Calculated properties

At the DD-PBE0 on HSE06 geometries level, Cu on Zn's site next to interstitial Li in wurtzite ZnO (P63mc) (charge +1, spin 1/2, about C1 symmetry, nucleus: Cu with 4 O at 1.87 to 2.29 Å and 1 Li at 2.41 Å, part of the defect and with the most spin) (remark: not checked against measurements) shows a CQ(⁶³Cu) of 95.1 MHz. According to rev-vdW-DF2, SiH3SiH2 adsorbed on F-precovered (14.8 nm⁻²) Si-terminated Mo3Si(110) (1.35 nm² surface supercell) (remark: this method missed its lab check on clean surfaces; the surface itself rearranges; the layer rearranges into a higher form than its reference, and a lower one may exist; the layer has a lower arrangement that the search missed; may include a further rebuilding of the surface) has a formation energy (reference species: SiH4(g), H2(g)) of -0.12 eV. According to transition-state theory with Eckart tunneling on PW6B95-D3(BJ)//ωB97X-D3(BJ), the metathesis reaction SnH2(CH3)2 + SiH4 → SnH3(CH3) + SiH3CH3 in the gas phase (remark: not checked against measurements) has a log10 of the bimolecular rate constant in cm³/(molecule·s) at 100 °C (high-pressure limit) of -49.2, a log10 of the bimolecular rate constant in cm³/(molecule·s) at 200 °C (high-pressure limit) of -41.6, a log10 of the bimolecular rate constant in cm³/(molecule·s) at 300 °C (high-pressure limit) of -36.6 and a log10 of the bimolecular rate constant in cm³/(molecule·s) at 400 °C (high-pressure limit) of -33.0. At the HSE06 on r2SCAN+rVV10 geometries level, H-doped perovskite SrZrO3 (2 interstitial H, 1 Sr-site vacancy in 8 formula units) (cell relaxed to zero stress, most favorable configuration found, in space group Pm) (remark: not checked against measurements) shows a calculated energy gap of 5.08 eV. At the HSE06 level, a fluorine-on-oxygen substitution adjacent to a nitrogen-on-oxygen substitution in HfO4Zr (Pc, #7) (polar orthorhombic phase, Hf and Zr in alternate (001) planes, charge +1, spin 1/2, on the O site with 1 Hf and 2 Zr at a mean 2.11 Å and the O site with 2 Hf and 1 Zr at a mean 2.11 Å, about C1 symmetry, nucleus: Zr with 6 O at 2.03 to 2.30 Å and 1 N at 2.22 Å, 2.22 Å from the atom with the most spin) (remark: this charge is never the stable one; the isotropic part is numerically unsure by about 3 MHz; the isotropic part lacks core polarization) shows a smallest-magnitude principal value of the ⁹¹Zr hyperfine tensor of 8.94 MHz, a ⁹¹Zr principal hyperfine coupling constant of intermediate magnitude of 10.4 MHz and a largest-magnitude principal value of the ⁹¹Zr hyperfine tensor of 11.1 MHz. At the r2SCAN level, an O atom (bonded to 1 In and 3 Zn; 3.24 Å from the defect) at an O vacancy (charge 0; the missing O was bonded to 1 In and 3 Zn; nearest metals In at 1.9 Å, Zn at 2.0 Å, Zn at 2.3 Å, Zn at 2.4 Å and In at 2.9 Å) in amorphous oxide of In and Zn in the atomic ratio 1:1 (remark: not checked against measurements; a learned potential made the glass; it may ionize in a larger cell; with the core hole its sign may differ) shows an initial-state O 1s core-level shift (CLS) from the mean O binding energy in the defect-free film of 0.25 eV and an initial-state O 1s core-level binding energy shift relative to the same atom in the defect-free structure of 0.07 eV. At the r2SCAN ΔSCF on HSE06 geometries level, an added Sn atom (bonded to 6 O at 2.01 to 2.14 Å; 3.0 Å into the amorphous InGaZnO4 from the interface) at Sn on Ga's site with added F (charge 0; 2.8 Å into the amorphous InGaZnO4 from the interface) in a stack of amorphous InGaZnO4 with an amorphous Al2O3 overlayer (remark: atoms' shifts narrowly missed their lab check; one small model of the interface; includes a wider rearrangement of the stack) shows a Sn 3d5/2 peak position (binding energy, amorphous InGaZnO4 VBM at zero, calibrated to one experimental peak) of 484.69 eV. According to r2SCAN on HSE06 geometries, aluminum on a lattice site adjacent to nitrogen on a lattice site in diamond (C) (charge +1, spin 1/2, about Cs symmetry, nucleus: Al with 1 N at 1.76 Å and 3 C at 1.76 to 1.80 Å, part of the defect, 1.79 Å from the atom with the most spin) (remark: probably depends on the cell's size; the isotropic part lacks core polarization) has an isotropic ²⁷Al HFCC of -17.9 MHz and a ²⁷Al anisotropic hyperfine constant b (A∥ = a + 2b) of 15.7 MHz. According to r2SCAN, a beryllium-on-hafnium substitution in baddeleyite-type HfO2 (charge 0, atom: O with 1 O at 1.49 Å and 1 Hf at 2.13 Å, 1.9 Å from the defect) (remark: metastable, as the same atoms form a lower defect) has a net Bader charge on O in the ground state of -0.69 e and a defect-induced change in the Bader charge on oxygen of 0.60 e. According to r2SCAN on HSE06 geometries, a fluorine-on-oxygen substitution adjacent to a nitrogen-on-oxygen substitution in cubic O3Y2 (Ia-3, #206) (charge -1, spin 1/2, about C1 symmetry, nucleus: Y with 5 O at 2.23 to 2.36 Å and 1 F at 2.32 Å, with the most spin) (remark: this charge is never the stable one) has a Voronoi atomic spin population ρ of 0.142 electrons. According to harmonic transition-state theory on RPBE//rev-vdW-DF2, the reaction N2H4* → NH2NH* + H* on Mo(110) precovered with 1.8 CH2CHCHCH2 per nm² (1.12 nm² cell) (remark: the layer has a lower arrangement that the search missed; any barrier to entering the layer is left out) has a log10 of the reactive sticking coefficient at 300 °C, neglecting site blocking by the layer of -3.3. At the LAK on r2SCAN geometries level, an O atom (bonded to 3 In and 1 Zn; 3.01 Å from the defect) at interstitial H (charge -1; as a hydroxyl; nearest metals In at 2.2 Å, In at 2.5 Å, Zn at 2.5 Å, In at 2.9 Å and Zn at 3.2 Å) in amorphous oxide of In and Zn in the atomic ratio 2:1 (remark: such values missed their lab check; a learned potential made the glass; it may ionize in a larger cell; metals trap two of the electrons, and in HSE06 such forms are almost never as stable as charge +1) shows a NQCC C_Q for ¹⁷O of 1.58 MHz. According to r2SCAN+rVV10, the reaction SnH3* + H* → SnH2* + H2(g) (elimination from an adsorbed fragment; the group's H leaves with the other site's H) at two bonded surface atoms (Ge-SnH3 and Ge-H) on Ge(110) surface with all other surface sites capped by H (surface cell area 1.36 nm²) has a d(H–H) at the TS (bond formed) of 0.83 Å, a TS bond length of the Sn–H bond that is cleaved of 2.23 Å, a TS bond length of the Ge–H bond that is cleaved of 2.14 Å and a lower bound on the imaginary mode frequency at the first-order saddle point of 108 cm-1. At the PBEsol level, a single P adatom on the Pd(100) surface shows a nearest-neighbor Pd distance at the lowest-energy site of 2.19 Å, an adatom z coordinate at its ground-state site, with the clean surface's topmost atom at z = 0 of 0.67 Å, a Bader charge at the most stable site of 0.39 e and an abs(ms) of the adatom from Hirshfeld partitioning, lowest-energy adsorption site of 0.00 μB. According to r2SCAN+rVV10//rev-vdW-DF2, the reaction SiH2OH* → SiH2* + OH* on Mo/Si-terminated tetragonal MoSi2(110) (remark: not checked against measurements) has a ΔE_rxn (species adsorbed separately) of -0.15 eV. At the HSE06 on r2SCAN geometries level, a Ga atom (with a share of the trapped electrons; neighbours O at 1.92, 1.96 and 1.98 Å; nearest metal In at 2.78 Å; 1.61 Å from the defect) at an O vacancy (charge 0; the missing O was bonded to 3 In and 1 Ga; nearest metals Ga at 1.6 Å, In at 1.8 Å, In at 2.6 Å, In at 2.7 Å and Ga at 3.2 Å) in amorphous In-Ga-Zn oxide (In:Ga:Zn = 1:4:1) (remark: such values missed their lab check; a learned potential made the glass) shows a ⁷¹Ga quadrupolar coupling constant C_Q of -20.6 MHz and an asymmetry parameter η of the electric field gradient tensor of 0.35.